First-principles data

CoNiO$_6$Pr$_2$ in #148 was studied in r²SCAN+U, where its Ni site magnetic moment without 4f moments equals 1.53 μB and its Co site magnetic moment without 4f moments equals 1.43 μB.

Br$_2$PPuTb in #156 was studied in r²SCAN+rVV10, where its Pu site magnetic moment without 4f moments equals 4.92 μB and its P site magnetic moment without 4f moments equals -0.06 μB.

Within r²SCAN+U, triclinic CuDy2Ge4O12 in P-1 is found to have a Cu site magnetic moment without 4f moments of 0.74 μB.

Nd5Mn2O12 in C2/m was studied in r²SCAN+U, where its Mn site magnetic moment without 4f moments equals 2.60 μB.

Within r²SCAN+U, Co$_2$O$_{12}$Pm$_5$ in #12 is found to have a Co site magnetic moment without 4f moments of 1.13 μB.

Within r²SCAN, InTm$_2$ in #194 is found to have an In site magnetic moment without 4f moments of -0.03 μB.

MnPrSi in #129 was studied in r²SCAN, where its Pr site magnetic moment without 4f moments equals 0.22 μB.

Within r²SCAN, cubic Laves phase Ru$_2$Sm is found to have a Sm site magnetic moment without 4f moments of -0.04 μB and a Ru site magnetic moment without 4f moments of 0.20 μB.